First-principles data

the Sr-Ag-Ga compound SrAg4Ga (space group Cmmm, No. 65) was studied in r²SCAN, where its CIE 1976 lightness equals 88, its a* equals 1, its CIELAB yellow-blue coordinate b* equals 6 and its chroma (C*_ab) equals 6.

Within HSE, the sodium copper aluminum phosphide Na2CuAlP2 (space group Ibam, No. 72) is found to have a calculated smallest direct gap of 2.14 eV and a calculated band gap including spin-orbit coupling of 1.97 eV.

Within r2SCAN+rVV10, the magnesium tin antimonide MgSnSb (space group P2_1/m, No. 11) is found to have a CIE 1976 lightness of 77, an a* of -2, a CIELAB yellow-blue coordinate b* of -6 and a chroma (C*_ab) of 6.

the Pd-Au-In compound Pd3Au2In2 (space group R-3m, No. 166) was studied in r²SCAN, where its shortest Pd–In bond length equals 2.65 Å and its shortest Pd–Au bond length equals 2.78 Å.

Sr2YHfO6 (space group P21/c) was studied in r²SCAN, where its E_f equals -3.30 eV atom⁻¹.

the Pd-Cu-Zn compound PdCu5Zn2 (space group Pbam, No. 55) was studied in r²SCAN, where its ω_p equals 6.19 eV, its root mean square (RMS) electron velocity on the Fermi surface equals 7.63 ×10⁵ m/s, its resistivity–mean free path product (ρλ) equals 10.3 ×10⁻¹⁶ Ω m², its minimum unscreened plasma frequency equals 5.76 eV, its highest plasma frequency ω_p in any direction equals 6.68 eV and its electrical resistivity times electron mean free path (ρ·λ) for transport along the best axis equals 9.32 ×10⁻¹⁶ Ω m².

Within r²SCAN, the Ba-Mg-Al-Sn compound BaMgAl2Sn (space group Imm2, No. 44) is found to have an unscreened Drude plasma energy of 2.48 eV, a minimum Drude plasma frequency over polarization directions of 2.05 eV, a first (lowest) plasmon energy of 11.56 eV, a solar absorptance at zero transmittance of 46 %, a visible light transmission (VLT) through a 10 nm film of 18 % and a width of the photon-energy range with hyperbolic dispersion of 0.00 eV.

Rb8Bi2Se (space group Immm) was studied in r2SCAN+rVV10 shifted to the HSE06 gap, where its index of refraction for a-polarized light (589 nm) equals 3.05, its refractive index n_b at 589 nm equals 3.23 and its n_c(589 nm) equals 2.91.